- Hf3NbN4 [C2/m], (100) surface, 5.2 Å film: r²SCAN work function 4.3 eV
- 2H-AlP(10-10) surface, 6.6 Å film: PBE+D3 ionization energy 5.7 eV
- trigonal CdZn2SSe2(11-20) surface [P3m1, no. 156], 8.1 Å film: SevenNet-l3i5 (machine-learned potential) surface energy 0.3 J/m²
- D019 Mg3Sn: PET-OMat-S (machine-learned potential) bulk modulus 42 GPa
- monoclinic Mg6Zn3CdO10 [Pm, no. 6]: SevenNet-0 (machine-learned potential) volume 10 Å³ per atom
- CaCuP [P63/mmc], neutral Ca vacancy, 24-atom cell: WC density of states within about 0.4 eV of the Fermi level 0.239 states/eV per atom
- MgZnSn4O10 [Amm2], Ga substituting for Sn (site 1 of 2), 1 in 12: PBE substitution energy 1.3 eV
- trigonal ordered Sn0.25Si0.25Ge0.5(11-20) surface [P3m1, no. 156], 6.2 Å film, hydrogen-capped: PET-OMAD-S (machine-learned potential) surface energy relative to the bulk and H2 molecules 0.247 J/m²